Formula & Symmetry & Theory & Result \\
\hline
CrSiF$_{6}$·4H$_{2}$O & No. 14 & r2SCAN+U+rVV10 & elastic constant C$_{46}$ -0.8 GPa \\
Cr2SnTeO8 & Cmmm & r2SCAN+U & m*$_{DOS}$ (electrons) 0.65 m_0; conduction-band effective DOS at 300 K 1.3e+19 cm^-3; splitting between the lowest CB and the next like-spin CB 1.41 eV; effective mass of holes 11 m_0; hole DOS effective mass 13 m_0; N$_{v}$ at 300 K 1.2e+21 cm^-3 \\
Ir$_{6}$Ga$_{3}$Sn$_{2}$B$_{2}$ & No. 189 & r²SCAN & computed energy gap including spin-orbit interaction 0.00 eV \\
SbAsO$_{4}$ & No. 14 & r²SCAN & As quadrupolar coupling constant C$_{Q}$ (absolute value) 79.4 MHz; highest As NQR frequency 40.2 MHz \\
sodium zirconium arsenate (NaZr$_{2}$(AsO$_{4}$)$_{3}$) & No. 167 & r²SCAN & conduction-band effective mass 2.60 m_0 \\
La2CoGeO6 & P21/c & r2SCAN+U & Ge 4s PDOS per atom integrated over occupied states 0.6; DOS-weighted average of E − E$_{VBM}$ over occupied Ge 4s states -8.02 eV; Ge 4p PDOS per atom integrated over occupied states 0.9; DOS-weighted average of E − E$_{VBM}$ over occupied Ge 4p states -5.10 eV; O 2p PDOS per atom integrated over occupied states 4.9; DOS-weighted average of E − E$_{VBM}$ over occupied O 2p states -2.79 eV \\
Ba$_{4}$Sr$_{2}$Pd & No. 12 & r²SCAN & mean Ba Bader volume 56.0 Å3; mean Sr Bader volume 58.1 Å3; mean Pd Bader volume 49.6 Å3 \\
Hf$_{2}$NbCu & No. 123 & r²SCAN & density of states at the Fermi energy including spin-orbit interaction 1.03 per eV per atom; cohesive energy with SOC 5.58 eV per atom \\
Sr3PdGa10O20 & C2/m & r²SCAN & atomic volume 13 Å3/atom \\
C12H16CaCl2N4O4 & C2/c & r2SCAN+rVV10 shifted to the HSE06 gap & refractive index along the b axis at 589 nm 1.57; refractive index at 589 nm for light polarized at 43° to a 1.82; n at 589 nm along the indicatrix axis 15° from the crystallographic c axis 1.84 \\
Cu$_{8}$Sn & No. 139 & r²SCAN & 450 nm reflectance 52 %; 550 nm reflectance 63 %; 633 nm reflectance 81 %; 650 nm reflectance 85 % \\
BaSrNiO$_{4}$ & No. 107 & r2SCAN+U & net magnetic moment μ 0.0 μ_B/atom \\
CaNiSi & No. 198 & r²SCAN & mean Bader charge on calcium atoms 1.38 e; mean Bader charge on nickel atoms -1.16 e; mean Bader charge on silicon atoms -0.22 e \\
Ni$_{5}$Rh$_{6}$Ir & No. 65 & r²SCAN & Ni 3d PDOS per atom integrated over occupied states 8.7; occupied Ni 3d band centre relative to E$_{F}$ -2.26 eV; Rh 4d PDOS per atom integrated over occupied states 8.3; occupied Rh 4d band centre relative to E$_{F}$ -3.06 eV; Ir 5d PDOS per atom integrated over occupied states 7.8; occupied Ir 5d band centre relative to E$_{F}$ -3.75 eV \\
BaIr$_{2}$Si$_{2}$ & No. 139 & r²SCAN & real part ε$_{1}$ of the complex permittivity for 633 nm light 0.04; ε$_{2}$ at 633 nm 13 \\
ScTaGe & I4/mmm & r²SCAN & mean Bader charge on scandium atoms 1.51 e; mean Bader charge on tantalum atoms 0.30 e; mean Bader charge on germanium atoms -1.82 e \\
MnTaTe$_{4}$ & No. 164 & r2SCAN+rVV10 & interband ε$_{2}$ averaged over 800–2500 nm 21 \\
CrCoRh$_{2}$ & No. 139 & r²SCAN & formation energy -0.1 eV per atom \\
Sr2Zn3Sn & Fmmm & r²SCAN & density of electronic states at ε$_{F}$ 0.52 per eV per atom \\
Y$_{2}$WMoC$_{3}$ & No. 8 & r²SCAN & mean Y Bader volume 14.6 Å3; mean W Bader volume 17.2 Å3; mean Mo Bader volume 16.6 Å3; mean C Bader volume 13.7 Å3 \\
C14H32B2MnO18 & P-1 & r2SCAN+rVV10 shifted to the HSE06 gap & n$_{∞}$ 1.61; optical dielectric constant 2.59; index of refraction at 589 nm 1.63; long-wavelength Δn 0.236; birefringence (λ = 589 nm) 0.261; V-number 36 \\
β-triboron silicide & - & r2SCAN shifted to the HSE06 gap & computed absorption onset relative to the band gap 0.48 eV; direct-transition absorption onset at α = 10 × 10⁴ cm⁻¹ 2.94 eV; optical absorption coefficient for vertical transitions at a wavelength of 589 nm 0.00 per μm; maximum theoretical PV efficiency for a 0.5-micrometer-thick absorber (direct absorption only) 9.0 % \\
Ca$_{5}$Cu$_{2}$Zn & No. 140 & r²SCAN & 450 nm reflectance 67 %; 550 nm reflectance 71 %; 633 nm reflectance 72 %; 650 nm reflectance 72 % \\
LiCo$_{2}$P$_{3}$O$_{10}$ & No. 11 & r2SCAN+U & maximum sphere-projected spin moment 2.64 μB; energy of the lowest competing magnetic order relative to the lowest altermagnetic order -1.5 meV per magnetic atom \\
Ti$_{2}$AuAl$_{3}$ & No. 166 & r²SCAN & electric field gradient V$_{zz}$ at Ti -1.46 ×10²¹ V/m²; titanium electric field gradient (EFG) asymmetry parameter 0.00; Ti quadrupolar coupling constant C$_{Q}$ (absolute value) 8.72 MHz; highest Ti NQR frequency 1.87 MHz; electric field gradient V$_{zz}$ at Al 0.35 ×10²¹ V/m²; aluminum electric field gradient (EFG) asymmetry parameter 0.71 \\
LaI2F & P63/mmc & r2SCAN+rVV10 & conduction-band effective mass 1.70 m_0 \\
LiAgNp$_{2}$O$_{2}$Te$_{2}$ & No. 115 & r²SCAN & computed energy band gap 1.3 eV \\
Ca$_{3}$ZrTa$_{3}$N$_{8}$ & No. 166 & r²SCAN & interband ε$_{2}$ averaged over 800–2500 nm 2.2 \\
C$_{24}$H$_{30}$CdN$_{4}$O$_{10}$S$_{2}$ & No. 5 & r2SCAN+rVV10 & mean Bader charge on nitrogen atoms -1.34 e; mean Bader charge on hydrogen atoms 0.14 e; mean Bader charge on cadmium atoms 1.46 e; mean Bader charge on carbon atoms 0.27 e; mean Bader charge on oxygen atoms -1.32 e; mean Bader charge on sulfur atoms 3.15 e \\
NiGe & P6/mmm & r²SCAN & electric field gradient V$_{zz}$ at Ni -3.51 ×10²¹ V/m²; nickel electric field gradient (EFG) asymmetry parameter 0.40; Ni quadrupolar coupling constant C$_{Q}$ (absolute value) 13.8 MHz; highest Ni NQR frequency 7.06 MHz \\
sodium hexabromorhenate(IV) (Na$_{2}$ReBr$_{6}$) & No. 148 & r2SCAN+rVV10 & mean Na Bader volume 9.6 Å3; mean Re Bader volume 15.0 Å3; mean Br Bader volume 36.7 Å3 \\
Sn6TeSe3S2 & C2/m & r2SCAN+rVV10 & worst-axis resistivity scaling figure of merit ρ$_{0}$ × λ 307 ×10⁻¹⁶ Ω m² \\